First-principles data

Calculations on Li and Ta co-doped wurtzite GaN (16.7% and 16.7% of cation sites, respectively) (stress-free, one quasi-random Ga32Li8Ta8N48 cell, single domain) with DFT-HSE06 (remark: not checked against measurements) yield an elastic stiffness constant C11 of 249 GPa, an elastic stiffness constant C12 of 107 GPa, an elastic stiffness constant C13 of 79 GPa, an elastic stiffness constant C33 of 176 GPa and an elastic stiffness constant C44 of 76 GPa.
With DFT-HSE06, we obtain for a strontium–zirconium defect pair (Sr_Hf–Zr_Hf) in monoclinic HfO2 [No. 14] (charge -1, spin 1/2, about C1 symmetry, nucleus: Hf with 7 O at 2.02 to 2.42 Å, 2.03 Å from the atom with the most spin) a spin-up minus spin-down electron count in the atom's Voronoi cell of -0.016 electrons, a s-orbital spin population in the atom's PAW sphere of -0.001 electrons, a Np↑ − Np↓ in the atom's PAW sphere of -0.001 electrons and a d-orbital spin population in the atom's PAW sphere of -0.015 electrons.
Calculations on the reaction of Nb(CH3O)5 with HCl to form Nb(CH3O)4Cl and CH3OH in the gas phase with r²SCAN-D4//ωB97X-D3(BJ) (remark: the same calculation in ωB97M-V missed its lab check on transition metals' reaction enthalpies) yield an enthalpy change from reactants to products at 298 K of -35.1 kJ mol⁻¹.
With DD-r²SCAN, we obtain for a magnesium–hydrogen defect pair (Mg_Hf–H_i) in ordered Hf0.5Zr0.5O2 [No. 7] (net spin 1 μB at charge -2 and 0 μB at charge -3) (remark: one charge is never the lowest (negative U); a lower electronic state was found; the pair isn't bound at some charges; one vibration describes it poorly; the carrier changes its orbital on the way; from an extrapolated curve; such barriers missed their lab check, and real ones can be far lower) a classical barrier to electron trapping by the defect in charge state -2, from configuration-coordinate curves of 0.15 eV.
Calculations on an O atom (bonded to 1 In, 1 Ga and 2 Zn; 2.57 Å from the defect) at an O vacancy holding one H (charge -1; as H on metal; the missing O was bonded to 2 In and 2 Zn; nearest metals In at 1.7 Å, In at 2.0 Å, Zn at 2.3 Å, Zn at 2.9 Å and Ga at 3.6 Å) in amorphous indium gallium zinc oxide with an atomic ratio of In:Ga:Zn = 5:1:3 with DFT-r2SCAN (remark: not checked against measurements; a learned potential made the glass; it may ionize in a larger cell; metals trap two of the electrons, and in HSE06 such forms are almost never as stable as charge +1; without the cell's charged background, about 0.2 eV higher per unit of positive charge; with the core hole its sign may differ) yield an O 1s binding energy shift in the initial-state approximation, relative to the O mean in the pristine film of 0.23 eV and an O 1s binding energy shift without final-state effects, relative to the same atom in the absence of the defect of 0.04 eV.
Calculations on an O atom (bonded to 1 Ga and 3 Zn; 2.54 Å from the defect) at interstitial H (charge -1; as H on metal; nearest metals Zn at 1.6 Å, Zn at 1.8 Å, Zn at 2.7 Å, Zn at 3.0 Å and Ga at 3.1 Å) in amorphous In-Ga-Zn oxide (In:Ga:Zn = 1:1:4) with HSE06 on r²SCAN geometries (remark: such values missed their lab check; a learned potential made the glass; usually not the lowest form at this charge) yield a ¹⁷O C_Q of -2.81 MHz.
Calculations on a Ga atom (bonded to 4 O; 2.86 Å from the defect) at interstitial H (charge +1; as a hydroxyl; nearest metals Ga at 2.4 Å, In at 2.6 Å, Ga at 2.9 Å, In at 2.9 Å and In at 3.1 Å) in amorphous indium gallium oxide with an atomic In:Ga ratio of 2:1 with DFT-r2SCAN (remark: not checked against measurements; a learned potential made the glass; without the cell's charged background, about 0.2 eV higher per unit of positive charge; with the core hole its sign may differ) yield a Ga 1s binding energy shift in the initial-state approximation, relative to the Ga mean in the pristine film of 0.04 eV and a Ga 1s binding energy shift without final-state effects, relative to the same atom in the absence of the defect of 0.08 eV.
With RPBE, we obtain for carbon solute at the Σ11[1-10](113) symmetrical tilt grain boundary in face-centered cubic silver (one solute atom per 0.70 nm²) (remark: the same calculation in r2SCAN missed its lab check) an impurity segregation energy at the preferred site with respect to an interstitial position in bulk Ag (negative = exothermic) of -0.18 eV.
Calculations on an O atom (bonded to 2 Ga and 1 Zn; 3.78 Å from the defect) at interstitial H (charge +1; as a hydroxyl; nearest metals Zn at 2.3 Å, Zn at 2.4 Å, Ga at 2.5 Å, Zn at 2.6 Å and Ga at 2.7 Å) in amorphous indium gallium zinc oxide with an atomic ratio of In:Ga:Zn = 1:3:6 with DFT-r2SCAN (remark: not checked against measurements; a learned potential made the glass; without the cell's charged background, about 0.2 eV higher per unit of positive charge; with the core hole its sign may differ) yield an O 1s binding energy shift in the initial-state approximation, relative to the O mean in the pristine film of 0.51 eV and an O 1s binding energy shift without final-state effects, relative to the same atom in the absence of the defect of 0.06 eV.
Calculations on the (10-10) surface plane of Al3Ir [No. 194] (Na3As-type structure, 18.5 Å slab, relaxed in the 1×1 cell, a cut that shares one atomic plane's atoms between the two sides, with Al outermost on both sides) with DFT-r2SCAN yield an E_vac − EF of 3.74 eV.
With RPBE-D3//r²SCAN+rVV10, we obtain for HCOOH adsorbed on Si(111), with one Cl on each top Si atom (coverage 0.87 per nm², intact) (remark: not checked against measurements) an adsorption energy, negative when adsorption is favourable of -0.19 eV.
With HSE06 (relaxed in HSE06) + transition-state theory with r²SCAN prefactors, we obtain for interstitial O in amorphous In-Zn oxide (In:Zn = 1:3) (mean over sites) (remark: a learned potential made the glass; not checked against measurements; it may sooner change its charge at some sites; a lower hop is often missed) a log10 of the lowest-barrier hop rate per second, charge -2, spare oxide ion moving on, at 100 °C of 3.6, a log10 of the lowest-barrier hop rate per second, charge -2, spare oxide ion moving on, at 250 °C of 6.2 and a log10 of the lowest-barrier hop rate per second, charge -2, spare oxide ion moving on, at 400 °C of 7.7.
Calculations on an O atom (bonded to 3 In and 1 Zn; 3.56 Å from the defect) at interstitial H (charge +1; as a hydroxyl; nearest metals Ga at 2.7 Å, In at 2.7 Å, In at 2.8 Å, In at 2.9 Å and In at 3.0 Å) in amorphous In-Ga-Zn oxide (In:Ga:Zn = 4:1:1) with HSE06 on r²SCAN geometries (remark: such values missed their lab check; a learned potential made the glass; includes a lasting rearrangement of the glass) yield a ¹⁷O C_Q of -2.07 MHz.
Calculations on the second transition state in the aqueous oxidation of the Ge-Si bond of Ge(OH)2-Si on an edge of a ten-atom cage cut from silicon and capped with H, as on a (100) face, with Si elsewhere (a cluster model of SiGe) by HO2⁻ (3 further explicit waters, etchant at 1 mol/L, multistep oxidation; at this point: Ge-O forms, Ge-Si breaks and O-O breaks) with ωB97M-V/SMD//B3LYP-D4 yield a Ge(central)–Si(leaving) Wiberg index of 0.34, a net atomic charge of the germanium centre from intrinsic atomic orbitals of 0.66 e, an IAO-derived partial atomic charge on the Si being displaced of 0.57 e and a Wiberg index of the developing Ge···O bond of 0.17.
Calculations on an O atom (bonded to 3 In and 1 Zn; 3.48 Å from the defect) at an O vacancy (charge 0; the missing O was bonded to 2 In and 2 Zn; nearest metals Zn at 1.8 Å, In at 1.9 Å, Zn at 2.1 Å, In at 2.4 Å and Ga at 3.4 Å) in amorphous indium gallium zinc oxide with an atomic ratio of In:Ga:Zn = 4:2:3 with LAK on r²SCAN geometries (remark: such values missed their lab check; a learned potential made the glass; the sign means little, as η is near 1) yield a ¹⁷O C_Q of 2.38 MHz.
Calculations on near-interface H interstitial in Al2O3/Si(001) (0.8 Å into the Si from interface 1, the upper (001) face of Si against Al2O3, bonded to 1 O at charge +1, bonded to 1 Si at charge -1, Fermi level at the VBM of Si, against H2 molecules) with HISS (remark: one site in one model; not checked against measurements) yield an E_form(q = 0) of 1.44 eV.